Compound  Symmetry  Theory  K<sub>0</sub> [GPa]
PbGeS<sub>3</sub>  P2<sub>1</sub>/c, no. 14  r2SCAN+rVV10  27